{"compound": "monoclinic VLiOF4", "space_group": "P2_1/c, #14", "method": "r2SCAN meta-GGA", "quadrupole coupling size (V) [MHz]": 2.34, "highest NQR line (V) [MHz]": 0.474, "field gradient Vzz (O) [×10²¹ V/m²]": 1.11, "field gradient's asymmetry (O)": 0.84, "quadrupole coupling size (O) [MHz]": 0.686, "highest NQR line (O) [MHz]": 0.186}
{"compound": "C6H10Cl2Cu2N2O2", "space_group": "C2/c", "method": "r²SCAN+rVV10", "remark": "elastically unstable", "elastic constant (C46) [GPa]": 2.8}
{"compound": "YbAl3CmO7", "space_group": "Cmm2", "method": "r2SCAN meta-GGA", "states at the Fermi level [per eV per atom]": 0.27}
{"compound": "monoclinic HfNp2K2Se6", "space_group": "C2/m, #12", "method": "r²SCAN+rVV10", "formation energy [eV/atom]": -1.72}
{"compound": "monoclinic V3SnO9", "space_group": "Cc, #9", "method": "r²SCAN+U shifted to the HSE06 gap", "refractive index at long wavelengths": 2.10, "electronic permittivity": 4.43, "refractive index at 589 nm": 2.76, "birefringence at long wavelengths": 0.125, "birefringence at 589 nm": 0.726, "onset of direct absorption at 1 per μm [eV]": 1.89}
{"compound": "orthorhombic Pt4PdZr", "space_group": "Cmcm, #63", "method": "r2SCAN meta-GGA", "electrons per atom (filled shells, Zr 4d)": 2.9, "band centre from the Fermi level (filled shells, Zr 4d) [eV]": -3.45, "electrons per atom (filled shells, Pd 4d)": 9.3, "band centre from the Fermi level (filled shells, Pd 4d) [eV]": -2.83, "electrons per atom (filled shells, Pt 5d)": 9.0, "band centre from the Fermi level (filled shells, Pt 5d) [eV]": -3.34}
{"compound": "Ca3InP3", "space_group": "Pnma", "method": "r2SCAN meta-GGA", "mean Bader basin volume (Ca) [Å³]": 14.4, "mean Bader basin volume (In) [Å³]": 20.3, "mean Bader basin volume (P) [Å³]": 35.2}
{"compound": "monoclinic Bi3InMgLa", "space_group": "P2_1/m, #11", "method": "r²SCAN+rVV10", "permittivity at 633 nm (ε1)": 10, "permittivity at 633 nm (ε2)": 24}
{"compound": "berthierite (FeSb2S4)", "method": "r2SCAN meta-GGA", "electrons per atom (filled shells, Fe 3d)": 6.3, "band centre from the valence band top (filled shells, Fe 3d) [eV]": -3.07, "electrons per atom (filled shells, Sb 5s)": 1.8, "band centre from the valence band top (filled shells, Sb 5s) [eV]": -8.87, "electrons per atom (filled shells, Sb 5p)": 2.4, "electrons per atom (filled shells, S 3p)": 4.7}
{"compound": "A15 Mo3Si", "method": "r2SCAN meta-GGA", "states at the Fermi level [per eV per atom]": 0.44}
{"compound": "monoclinic Cs3SbAt", "space_group": "C2/m, #12", "method": "r²SCAN+rVV10", "electrons per atom (filled shells, At 6p)": 5.7, "band centre from the valence band top (filled shells, At 6p) [eV]": -3.73}
{"compound": "tetragonal Mg3Sr2Ba", "space_group": "P4/mmm, #123", "method": "r2SCAN meta-GGA", "resistivity times mean free path along worst axis [×10⁻¹⁶ Ω m²]": 25.9}
{"compound": "monoclinic Ag3Te2Cl2", "space_group": "C2/m, #12", "method": "r²SCAN+rVV10", "states at Fermi level with spin-orbit coupling [per eV per atom]": 0.30}
{"compound": "tetragonal RhCrTa2", "space_group": "P4/mmm, #123", "method": "r2SCAN meta-GGA", "nearest neighbours (Ta–Cr) [Å]": 2.65, "nearest neighbours (Ta–Rh) [Å]": 2.76}
{"compound": "rhombohedral CaScB2O6", "space_group": "R-3, #148", "method": "r2SCAN meta-GGA", "site moments (O) [μB]": 0.11}
{"compound": "La2Ge2Se", "space_group": "R-3m", "method": "r²SCAN+rVV10", "remark": "metallic, and in good metals electrons carry most of the heat", "bulk over shear modulus": 2.57, "longitudinal sound speed [km/s]": 4.04, "transverse sound speed [km/s]": 2.05, "mean sound speed [km/s]": 2.29, "Debye temperature [K]": 231, "minimum lattice thermal conductivity [W/(m K)]": 0.52}
{"compound": "orthorhombic PtPdLaCa", "space_group": "Amm2, #38", "method": "r2SCAN meta-GGA", "interband ε2 (0.5 eV)": 40, "interband ε2 (0.75 eV)": 21, "interband ε2 (1 eV)": 12, "interband ε2 (1.25 eV)": 17, "interband ε2 (1.5 eV)": 19, "interband ε2 (2 eV)": 13}
{"compound": "orthorhombic K2Rb2P3", "space_group": "Cmcm, #63", "method": "r²SCAN+rVV10", "formation energy [eV/atom]": -0.51}
{"compound": "CaGa2Br6", "space_group": "R3", "method": "r²SCAN+rVV10 shifted to the HSE06 gap", "onset of direct absorption at 1 per μm [eV]": 4.19, "calculated onset above band gap [eV]": 0.10, "onset of direct absorption at 10 per μm [eV]": 4.31, "direct absorption at 589 nm [per μm]": 0.00, "efficiency of an ideal solar cell 0.5 μm thick by direct absorption [%]": 0.0}
{"compound": "hexagonal ZrAsH", "space_group": "P-6m2, #187", "method": "r2SCAN meta-GGA", "nearest neighbours (Zr–H) [Å]": 2.10, "nearest neighbours (Zr–As) [Å]": 2.78}
{"compound": "monoclinic Pd2CaSi3", "space_group": "C2/m, #12", "method": "r2SCAN meta-GGA", "reflectance (450 nm) [%]": 48, "reflectance (550 nm) [%]": 55, "reflectance (633 nm) [%]": 58, "reflectance (650 nm) [%]": 58}
{"compound": "tetragonal PtWTi2", "space_group": "P4/mmm, #123", "method": "r2SCAN meta-GGA", "interband ε2 (3 eV)": 13, "interband ε2 (5 eV)": 14}
{"compound": "rhombohedral VPa3Li3Se8", "space_group": "R-3m, #166", "method": "r2SCAN meta-GGA", "states at the Fermi level per eV per atom of its element (Pa 6d)": 0.63, "states at the Fermi level per eV per atom of its element (Pa 5f)": 1.53, "states at the Fermi level per eV per atom of its element (V 3d)": 0.17, "states at the Fermi level per eV per atom of its element (Se 4p)": 0.056}
{"compound": "monoclinic Ga2Rh4Ca3", "space_group": "C2/m, #12", "method": "r2SCAN meta-GGA", "unscreened plasma energy of free electrons [eV]": 3.26, "least unscreened plasma energy over polarisations [eV]": 2.23, "lowest plasmon [eV]": 10.82, "plasmonic quality −ε1/ε2 at 633 nm": 0.12, "sunlight absorbed by an opaque piece [%]": 45, "daylight through a 10 nm film [%]": 30}
{"compound": "HoTl", "space_group": "Pm-3m", "method": "r2SCAN meta-GGA", "interband ε2 (3 eV)": 10, "interband ε2 (5 eV)": 6.9}
{"compound": "triclinic C6H3CsN2O6", "space_group": "P-1, #2", "method": "HSE06 hybrid DFT", "calculated band gap [eV]": 2.31}
{"compound": "cubic SnGaHf6", "space_group": "Pm-3, #200", "method": "r2SCAN meta-GGA", "volume [Å³/atom]": 20.9}
{"compound": "triclinic Sn2PbCaCl8", "space_group": "P-1, #2", "method": "r²SCAN+rVV10", "distance to the next valence band [eV]": 0.01}
{"compound": "tetragonal Pd14TaSc", "space_group": "P4/mmm, #123", "method": "r2SCAN meta-GGA", "unscreened plasma energy of free electrons [eV]": 4.00, "least unscreened plasma energy over polarisations [eV]": 3.65, "lowest plasmon [eV]": 8.51, "plasmonic quality −ε1/ε2 at 633 nm": 0.10, "sunlight absorbed by an opaque piece [%]": 37, "daylight through a 10 nm film [%]": 16}
{"compound": "La5Pd2In19", "space_group": "P4/mmm", "method": "r2SCAN meta-GGA", "resistivity times mean free path along worst axis [×10⁻¹⁶ Ω m²]": 44.2}
{"compound": "CsAgSe", "space_group": "Cmcm", "method": "r²SCAN+rVV10", "volume [Å³/atom]": 38.5}
{"compound": "tetragonal ReCs2O2Cl4", "space_group": "I4/mmm, #139", "method": "HSE06 hybrid DFT", "sizes of the largest moments within atomic spheres (Re) [μB]": 0.39}